DFT results

1. trigonal ZrMoN<sub>2</sub> (space group P-3m1): r2SCAN+rVV10 volume 11 Å3/atom
2. In2GaAlO6 (space group P-6m2), -3% biaxial strain in the (0001) plane: GGA-PBE volume 11 Å3/atom